Calculated properties

We ran rev-vdW-DF2 on a bilayer of GaSe-type Ga2SSe (S-Ga-Ga-Se from the bottom) on HfS2 in AbC CaaC stacking (stacking listed bottom to top, anions in uppercase, layers strained to a common in-plane lattice constant) (remark: not checked against measurements; sensitive to the choice of valence shells) and found that its energy relative to AbC AbbA stacking is 72.02 meV per unit cell and its interlayer spacing between the facing atomic planes is 3.609 Å.
We ran optB86b-vdW on a parallel bilayer of GaSe-type AlSe on PtSe2 in AbC CaaC stacking (stacking listed bottom to top, anions in uppercase, layers strained to a common in-plane lattice constant) (remark: not checked against measurements; sensitive to the choice of valence shells) and found that its energy relative to AbC AbbA stacking is 76.71 meV per unit cell and its interlayer spacing between the facing atomic planes is 3.778 Å.
When a bilayer of GaSe-type Ga2SSe (S-Ga-Ga-Se from the bottom) on SnS2 in AbC BccB stacking (stacking listed bottom to top, anions in uppercase, layers strained to a common in-plane lattice constant) is calculated with rev-vdW-DF2 (remark: not checked against measurements; sensitive to the choice of valence shells), the energy relative to AbC AbbA stacking is 4.26 meV per unit cell and the interlayer spacing between the facing atomic planes is 3.059 Å.